Calculated properties

Task: estimate the r2SCAN+rVV10 result for a Br atom (bonded to Al of the surface) of reacted HBr (split into Br (on Al) and H (on Al)) on clean Al(111) surface (surface coverage 0.91 nm⁻²) (remark: other products may be lower).
Answer: bond length Br-Al (to the surface) 2.37 Å and height above the adsorbate-free surface's top heavy atom 2.7 Å